First-principles data

Compound, Symmetry, Case, Functional, Local magnetic moment on Sn [μB], V_rel [Å^3], Minimum Sn-Ta distance [Å], Minimum Sn-Al distance [Å]
AlTa2C, P6_3/mmc, "single additional Sn atom, on an Al site, having kicked out the Al atom", DFT (r2SCAN), 0, 17.1, 2.86, 3.10